DFT results

Formula  Symmetry  System  Functional  Strain energy per atom [meV per atom]  Average in-plane stress (σ$_{xx}$ + σ$_{yy}$)/2 (tensile > 0) [GPa]
Hf1 S8 W3  No. 187  -2% (0001) biaxial strain  GFN1-xTB (tight binding)  9.866  -4.522
Mo1 N2 W1  No. 156  -2% (0001) biaxial strain  SevenNet-0 (machine-learned potential)  18.42  -14.89